Calculated properties

Compound; Symmetry; Method; Formation enthalpy [eV/atom]
Tb2MgNi6Al8Si; Cmmm; PBEsol; -0.64
CuTeSeI; P21/c; r²SCAN+rVV10; -0.16
AlAuSSe; #160; r²SCAN; -0.72
As2MgSi; #112; r²SCAN; -0.37
BaO3Te; #160; r²SCAN; -1.99
MoNaO6V; #1; r²SCAN+rVV10; -2.29
AlMoO3; #161; r²SCAN+U; -2.57
AlAsTe; #62; r²SCAN+rVV10; -0.35
Ba3AsN; Pnma; r²SCAN+rVV10; -1.04
Zr4TaN7; C2; HSEsol; -1.66
Bi2Sb2C3H6Te5Cl2; P1; rev-vdW-DF2; -0.28
Ag3Au4Pd5; #115; r²SCAN; -0.12